Computed values

MgNb₂RuSe₆ (magnesium niobium ruthenium selenide) (Pmn2₁) by r2SCAN+rVV10 -> energy of formation -0.9 eV per atom
KOsBeH7 (P21) by DFT (r2SCAN) -> energy of formation -0.2 eV per atom
Ta6Ni7 (R-3m) by DFT (r2SCAN) -> energy of formation -0.3 eV per atom
Al₃C₂ (aluminum carbide) (R-3m), spin-restricted by DFT (r2SCAN) -> energy of formation -0.2 eV per atom